crystal; space group; system; method; calculated widest gap near the Fermi level [eV]; calculated gap between filled and empty levels [eV]
InBi2Sb3Te9; P3m1; substitutional cadmium on the bismuth site (site 1 of 2), sublattice concentration 1/6; HSE06+D3(BJ); 0.365; 0.000